Compound	System	Method	Remark	Stable charge state at the VBM of In₀.₅Ga₀.₅As [e]	Stable charge q at the In₀.₅Ga₀.₅As conduction-band edge Fermi level position [e]
As_Ga near the interface of pseudomorphic In₀.₅Ga₀.₅As on InP(001)	2.3 Å into the In0.5Ga0.5As from interface 1, at a site bonded to 4 As	hybrid DFT (HSE06)	one site in one model; shallow levels aren't counted	2	0.00
an As vacancy near the interface of Al2O3 on As-terminated In0.5Ga0.5As(001)	9.7 Å into the In0.5Ga0.5As from interface 1, the upper As-terminated (001) face of In0.5Ga0.5As against Al2O3, at a site bonded to 2 Ga + 2 In	TASK	one site in one model; shallow levels aren't counted	1	-1